Computed values

r2SCAN gives sulvanite-type Cu3TaTe4 (temperature: 600, carriers: electrons, doping: 19) a ratio of POP to total scattering rate for electrons in the pristine crystal at T = 600 K of 76 %, a Fröhlich scattering rate for electrons in the pristine material at 600 K of 25.0 per ps, an n-type electrical conductivity from AMSET at a carrier density of 10¹⁹ cm⁻³ and T = 600 K of 38 S/cm, an electron deformation potential of 2.0 eV, an electronic relative permittivity ε_el provided to AMSET of 8.4 and an AMSET input static dielectric constant ε_0 of 8.8. AMSET without the carriers' screening of phonons (r2SCAN's bands fitted to HSE06's, with spin-orbit coupling) gives AgLuMgTe3 [R3m] a ratio of POP to total scattering rate for electrons in the pristine crystal at T = 600 K of 94 %, a ratio of the maximum n-type power factor along the best axis to the worst-axis power factor at the same carrier concentration (AMSET, 600 K) of 5.8, a maximum n-type power factor along the best axis at 600 K (AMSET) of 21.6 μW/(cm K²), an n-type electrical conductivity from AMSET at a carrier density of 10¹⁹ cm⁻³ and T = 600 K of 27 S/cm and a μ_e (n = 10¹⁹ cm⁻³, 600 K, AMSET) of 17 cm²/Vs. AMSET without the carriers' screening of phonons (r2SCAN's bands fitted to HSE06's, with spin-orbit coupling) gives O1-NiO2 [P-3m1] a ratio of POP to total scattering rate for electrons in the pristine crystal at T = 600 K of 85 %, a ratio of the maximum n-type power factor along the best axis to the worst-axis power factor at the same carrier concentration (AMSET, 600 K) of 1.7, a maximum n-type power factor along the best axis at 600 K (AMSET) of 53.7 μW/(cm K²), an n-type electrical conductivity from AMSET at a carrier density of 10¹⁹ cm⁻³ and T = 600 K of 46 S/cm and a μ_e (n = 10¹⁹ cm⁻³, 600 K, AMSET) of 29 cm²/Vs. AMSET without the carriers' screening of phonons (r2SCAN's bands fitted to HSE06's, with spin-orbit coupling) gives Sr3LaBi3 [Cc] a ratio of POP to total scattering rate for electrons in the pristine crystal at T = 600 K of 94 %, a ratio of the maximum n-type power factor along the best axis to the worst-axis power factor at the same carrier concentration (AMSET, 600 K) of 1.4, a maximum n-type power factor along the best axis at 600 K (AMSET) of 10.2 μW/(cm K²), an n-type electrical conductivity from AMSET at a carrier density of 10¹⁹ cm⁻³ and T = 600 K of 7 S/cm and a μ_e (n = 10¹⁹ cm⁻³, 600 K, AMSET) of 4 cm²/Vs. AMSET without the carriers' screening of phonons (r2SCAN's bands fitted to HSE06's, with spin-orbit coupling) gives Cu3Ga3Ge4Hg2Te16 [P-4] a ratio of POP to total scattering rate for electrons in the pristine crystal at T = 600 K of 96 %, a ratio of the maximum n-type power factor along the best axis to the worst-axis power factor at the same carrier concentration (AMSET, 600 K) of 17.4, a maximum n-type power factor along the best axis at 600 K (AMSET) of 18.2 μW/(cm K²), an n-type electrical conductivity from AMSET at a carrier density of 10¹⁹ cm⁻³ and T = 600 K of 36 S/cm and a μ_e (n = 10¹⁹ cm⁻³, 600 K, AMSET) of 22 cm²/Vs.